Simulation summary

- zirconium molybdenum tungsten oxide (Zr2MoWO10) (Cm, #8): hybrid DFT (HSE06) (remark: doubtful: it includes the strain energy of another functional's geometry) mixing energy relative to ZrMoO5 and ZrWO5 in the Pm structure 1.445 meV per atom